Calculated properties

AgCdScSe3 (Cm) by DFT (r2SCAN) → mean bond length between the Sc site and its 4 nearest neighbours 2.576 Å
LiScSTe (Cc) by DFT (r2SCAN) → mean bond length between the Sc site and its 4 nearest neighbours 2.620 Å